Simulation summary

* TiB2 (titanium diboride) (space group P6/mmm, hexagonal), interstitial copper diffusion: r2SCAN QTAIM charge of Cu in the ground-state configuration -0.62 e, magnetic moment of Cu in the lowest-energy state 0.0 Bohr magnetons, ground-state relaxation volume 17.7 Å³, shortest Cu–B interatomic distance in the most stable configuration 1.89 Å, shortest Cu–Ti interatomic distance in the most stable configuration 2.41 Å
* GaN (gallium nitride) (space group F-43m, cubic), Cu in an interstitial site at the intrinsic (111) stacking fault, in the q = +1 charge state: r2SCAN Bader charge of Cu at the lowest-energy site in the fault 0.46 e, shortest interatomic distance from Cu at its lowest-energy position in the fault 1.984 Å, Q_Bader(Cu), far from the fault 0.45 e, nearest-neighbor distance of Cu far from the fault 2.011 Å
* one copper atom on an unsupported 1T-phase HfS2 monolayer with one sulfur vacancy on the upper side, adsorbed from above: r2SCAN+rVV10 Bader charge on the Cu atom -0.38 e, nearest-neighbour Cu–Hf distance 2.76 Å
* cuprite (cuprous oxide), (Cl_O–V_O) defect complex, in the q = -1 charge state: r2SCAN net Bader charge of one copper atom located 3.4 Å from the centre of the defect 0.18 e, net Bader charge of one oxygen atom located 3.6 Å from the centre of the defect -1.10 e, net Bader charge of one oxygen atom located 3.8 Å from the centre of the defect -1.10 e, net Bader charge of one oxygen atom located 4.5 Å from the centre of the defect -1.11 e, net Bader charge of one oxygen atom located 6.0 Å from the centre of the defect -1.09 e
* bare Cu(111), surface Cu atom (bonded to 9 Cu, and to C of the adsorbate; 0.1 Å above the adsorbate-free surface's top heavy atom; one of 3 alike) beside reacted ZnMe2 (split into CH3Zn (on Cu) and CH3 (on Cu)), coverage 1.14 per nm²: r2SCAN on r2SCAN+rVV10 geometries (remark: other products may be lower) ground-state Bader charge of Cu 0.13 e, Q_Bader of Cu (final state, incl. core-hole charge) 0.63 e
* TaN (tantalum nitride) (space group P-6m2, hexagonal), copper diffusion by exchange with a vacancy, substitutional on the N site, paired with V_N: r2SCAN QTAIM charge of Cu in the ground-state configuration -1.04 e, magnetic moment of Cu in the lowest-energy state 0.0 Bohr magnetons, ground-state relaxation volume 10.4 Å³, shortest Cu–Ta interatomic distance in the most stable configuration 2.28 Å, shortest Cu–N interatomic distance in the most stable configuration 2.83 Å
* MoC (molybdenum monocarbide) (space group P-6m2, hexagonal), interstitial copper diffusion: r2SCAN QTAIM charge of Cu in the ground-state configuration -0.08 e, magnetic moment of Cu in the lowest-energy state 0.0 Bohr magnetons, ground-state relaxation volume 13.6 Å³, shortest Cu–C interatomic distance in the most stable configuration 1.84 Å, shortest Cu–Mo interatomic distance in the most stable configuration 2.33 Å
* TaC (tantalum carbide) (space group Fm-3m, cubic), Cu_i: r2SCAN Bader charge on Cu 0.15 e, Cu site moment, m(Cu) 0.0 Bohr magnetons, relaxation volume 16.0 Å³, shortest Cu-C interatomic distance 1.96 Å, shortest Cu-Ta interatomic distance 2.29 Å
* added Cu atom in a-As2Se3, total cell charge 0, mean over cells of the lowest-energy site: r2SCAN (remark: a learned potential made the glass; the guest binds to a flaw of the glass in some cells) Bader charge on the Cu atom 0.45 e, total magnetic moment 1 Bohr magnetons
* HfC (hafnium carbide) (space group Fm-3m, cubic), Cu_i: r2SCAN Bader charge on Cu 0.09 e, Cu site moment, m(Cu) 0.0 Bohr magnetons, relaxation volume 16.1 Å³, shortest Cu-C interatomic distance 2.04 Å, shortest Cu-Hf interatomic distance 2.29 Å
* one Cu atom adsorbed on 4% biaxially tensile-strained free-standing pristine graphene, where the adatom comes to rest: r2SCAN+rVV10 Bader charge on the Cu atom 0.17 e, μ_Cu (Hirshfeld) 0.72 Bohr magnetons, total magnetic moment 1 Bohr magnetons, nearest-neighbour Cu–C distance 2.11 Å
* Ti3SiC2 (titanium silicon carbide) (space group P6_3/mmc, hexagonal), Cu_C: r2SCAN Bader charge on Cu -1.11 e, Cu site moment, m(Cu) 0.0 Bohr magnetons, relaxation volume 11.4 Å³, shortest Cu-Ti interatomic distance 2.26 Å
* Mo (molybdenum) (space group Im-3m, cubic), Cu_Mo: r2SCAN Bader charge on Cu -0.36 e, Cu site moment, m(Cu) 0.0 Bohr magnetons, relaxation volume -3.3 Å³, shortest Cu-Mo interatomic distance 2.74 Å
* one Cu atom on free-standing monolayer 1H-MoSe2 with one Se vacancy in the upper face, where it lands from above: r2SCAN+rVV10 Bader charge on the Cu atom 0.03 e, μ_Cu (Hirshfeld) 0.11 Bohr magnetons, total magnetic moment 1 Bohr magnetons, nearest-neighbour Cu–Mo distance 2.58 Å
* substitutional Cu on the W site in amorphous WN, sample mean, one value per site: r2SCAN (remark: a learned potential made the glass) Bader charge on the Cu atom 0.52 e, Bader atomic volume of Cu 11.4 Å³, magnetic moment of the copper atom, m(Cu) 0.0 Bohr magnetons, nearest-neighbor distance of Cu 1.92 Å
* WSi2 (tungsten disilicide) (space group I4/mmm, tetragonal), copper diffusion by exchange with a vacancy, substitutional on the Si site, paired with V_Si: r2SCAN q_Bader(Cu) at the transition state -0.04 e, Cu magnetic moment at the saddle point 0.0 Bohr magnetons, relaxation volume at the saddle point 0.5 Å³, closest Cu-Si contact in the saddle-point configuration 2.45 Å, closest Cu-W contact in the saddle-point configuration 2.46 Å
* Ru (ruthenium) (space group Fm-3m, cubic), Cu substituting for Ru at the (111) coherent twin boundary: r2SCAN Bader charge on Cu at the site closest to the fault plane 0.07 e, nearest-neighbour distance of Cu at the site closest to the fault plane 2.665 Å, Q_Bader(Cu), far from the fault 0.06 e, nearest-neighbor distance of Cu far from the fault 2.697 Å, V_rel (far from the fault) -1.1 Å³
* IrAl (space group Pm-3m), Cu on Ir's site at the antiphase boundary on (110), with a shift of 1/2[1-11], after sliding sideways from the ideal structure: r2SCAN Bader charge on Cu at the site closest to the fault plane -0.51 e, nearest-neighbour distance of Cu at the site closest to the fault plane 2.574 Å, Q_Bader(Cu), far from the fault -0.70 e, nearest-neighbor distance of Cu far from the fault 2.551 Å, V_rel (far from the fault) -1.1 Å³
* interstitial Cu in a bond-switching model of normal-density amorphous SiO2, charge state +1, averaged over cells: r2SCAN (remark: the glass is a bond-switching model) atoms-in-molecules charge of Cu in the pre-migration state 0.75 e, M_tot at the migration IS 0 Bohr magnetons, Cu nearest-neighbor distance before migration 1.92 Å, lattice strain energy of the amorphous network before the migration jump 0.54 eV
* TiC (titanium carbide) (space group Fm-3m, cubic), Cu_C: r2SCAN Bader charge on Cu -0.67 e, Cu site moment, m(Cu) 0.0 Bohr magnetons, relaxation volume 9.8 Å³, shortest Cu-Ti interatomic distance 2.37 Å, shortest Cu-C interatomic distance 3.05 Å
* added Cu atom in a-La2Hf2O7, charge state 0, averaged over cells: r2SCAN (remark: a learned potential made the glass; charge or spin leaves the guest in some cells) QTAIM charge of Cu at the transition state of migration 0.48 e, net spin moment at the migration saddle point 1 Bohr magnetons, first-neighbor distance of Cu at the saddle point for migration 1.81 Å, strain energy of the glass at the transition state of migration 1.84 eV
* VN (space group P-6m2), Cu migration by the interstitial mechanism: r2SCAN q_Bader(Cu) at the transition state 0.42 e, Cu magnetic moment at the saddle point 0.01 Bohr magnetons, relaxation volume at the saddle point 17.7 Å³, closest Cu-N contact in the saddle-point configuration 1.77 Å, closest Cu-V contact in the saddle-point configuration 1.98 Å
* one Cu atom on a free-standing 1H-WSe2 sheet with an O impurity on one Se site of the upper surface, adsorption minimum, atom coming from beneath the sheet: r2SCAN+rVV10 Bader charge on the Cu atom 0.23 e, μ_Cu (Hirshfeld) 0.41 Bohr magnetons, total magnetic moment 1 Bohr magnetons, nearest-neighbour Cu–Se distance 2.36 Å, nearest-neighbour Cu–W distance 2.97 Å
* InN (space group P63mc), interstitial Cu at the I1 stacking fault on (0001), charge +1: r2SCAN Bader charge of Cu at the lowest-energy site in the fault 0.42 e, shortest interatomic distance from Cu at its lowest-energy position in the fault 2.097 Å, Q_Bader(Cu), far from the fault 0.41 e, nearest-neighbor distance of Cu far from the fault 2.066 Å